Computed values

## aqueous conversion of [Zn(C3H3O4)(H2O)5]⁺ (octahedral, singlet, ligand bound by 1 carboxyl O, protonated at carboxyl O) to [Zn(C3H3O4)(H2O)4]⁺ (trigonal bipyramidal, singlet, ligand bound by 1 carboxyl O, protonated at carboxyl O), balanced by liquid water; ligand, in any protonation state: malonate
r2SCAN-D4/SMD//B3LYP-D4 with no outer waters results
remark: not checked against measurements
standard Gibbs energy change at 25 °C: 9.5 kJ/mol

## aluminium [Fm-3m, No. 225], F-N pair (F off-centre on a vacant Al site and interstitial N), supercell: 108 sites, separation: 2.46 Å, shared host neighbors: 2, Al neighbors: 3 for F, 4 for N
r²SCAN results
shortest N-Al distance: 1.84 Å

## magnesium monoxide [Fm-3m, No. 225], recoiling Mg atom, struck atom bonded to 6 O, 97.2 eV transferred, single event, 184 atoms per cell, 0 K, initial momentum along [-0.1 0.11 -1], 8° off the direction to a bonded atom, O lying 2.1 Å downrange at a lateral offset of 0.3 Å
r2SCAN molecular dynamics results
number of vacant Mg sites left: 0.00
number of vacant O sites left: 1
number of atoms left out of place (interstitial, shifted or on another element's site): 2
number of atoms that took a like atom's site: 3
final distance of the struck atom from its site: 4.2 Å

## PO/Ru(0001)
rev-vdW-DF2 results
remark: this method missed its lab check
formation energy (against H2O(g), PH3(g) and H2(g)): -2.06 eV

## La-for-Si substitution in the W(110)/a-SiO<sub>2</sub>/W(110) stack (excess O: 1.8 nm⁻²), within the amorphous SiO<sub>2</sub> layer, d = 9.5 Å from the electrode's outermost plane, interface 1, 4 O neighbours, 8.8×10¹³ cm^-2
r²SCAN results
remark: one site in one model; a lone defect's would differ; not checked against measurements
formation energy at the electrode's Fermi level (against double hcp La and Si): 0.30 eV

## one yttrium adatom on unsupported graphene with a 555–777 reconstructed divacancy
rev-vdW-DF2 on r2SCAN+rVV10 geometries results
remark: the same calculation in r2SCAN+rVV10 missed its lab check; an electronic state is unsure
binding energy (at its deepest site, against the free atom, positive if bound): 3.95 eV
energy relative to the free atom (at the transition state for passing through): 2.18 eV
energy relative to an adatom on the pristine sheet (at its deepest site): -2.25 eV
energy relative to an adatom on the pristine sheet (at the transition state for passing through): 3.87 eV

## 3C-SiC [F-43m], Y on Si's site, charge -1
r²SCAN results
distance from Y to C (the 4 nearest C): 2.21 Å
stretching force constant between Y and C (the 4 nearest C): 12.2 eV/Å²

## a-In-Zn-O (cation ratio In:Zn = 1:1), O atom (neighbours Zn at 1.98 Å (which has 4 O), Zn at 2.02 Å (3 O), Zn at 2.02 Å (4 O), In at 2.17 Å (6 O); 2.92 Å from the defect) at an O vacancy (charge +1; the missing O was bonded to 1 In and 2 Zn; nearest metals Zn at 1.7 Å, Zn at 2.0 Å, In at 2.4 Å, In at 3.4 Å and Zn at 3.6 Å)
LAK on r2SCAN geometries results
remark: not checked against measurements; a learned potential made the glass; the structure isn't a minimum in HSE06; it may ionize in a larger cell; this form is never the stable one in HSE06
isotropic ¹⁷O hyperfine coupling: -29.7 MHz
principal ¹⁷O hyperfine value (smallest in size): -23.7 MHz
principal ¹⁷O hyperfine value (middle in size): -23.9 MHz
principal ¹⁷O hyperfine value (largest in size): -41.5 MHz

## bare Co(0001) surface, inhibitor layer of butanal (bound by butanal → C4H7O* + ½ H2), surface cell area 1.47 nm²
optB88-vdW//r2SCAN+rVV10 results
remark: r2SCAN+rVV10 missed its lab check on layers' densities and losses
reaction energy per added molecule (from 0 to 0.7 per nm²): -0.90 eV
reaction energy per added molecule (from 0.7 to 1.4 per nm²): -1.01 eV
reaction energy per added molecule (from 1.4 to 2 per nm²): -0.76 eV
reaction energy per added molecule (from 2 to 2.7 per nm²): -1.03 eV
reaction energy per added molecule (from 2.7 to 3.4 per nm²): -1.00 eV
reaction energy per added molecule (from 3.4 to 4.1 per nm²): -1.15 eV

## the gas-phase ligand exchange Ga(CH3)3 + TiCl4 → Ga(CH3)2Cl + Ti(CH3)Cl3
CCSD(T)//ωB97X-D3(BJ) results
remark: not checked against measurements
reaction enthalpy at 298 K: 8.5 kJ/mol

## Br in place of one Ti atom 4.5 Å below the Ti(0001) surface
r2SCAN+rVV10 on rescaled rev-vdW-DF2 geometries results
remark: the same calculation in rev-vdW-DF2 missed its lab check on pure metals; magnetic, but relaxed without spin
substitution energy (Br taken from gaseous HBr minus ½ H2, Ti returned to solid Ti): 0.99 eV

## CsCl-type RhMg, J ⟂ [100] within the (001) surface plane, single crystal, Fuchs-Sondheimer-type diffuse surfaces with p = 0
r2SCAN + a Boltzmann size-effect model results
remark: not checked against measurements; its bulk resistivity comes from a calculation that missed its lab check
square-wire resistivity at 295 K (5 nm wide): 16.8 μΩ cm
square-wire resistivity at 295 K (10 nm wide): 10.6 μΩ cm
square-wire resistivity at 295 K (20 nm wide): 7.38 μΩ cm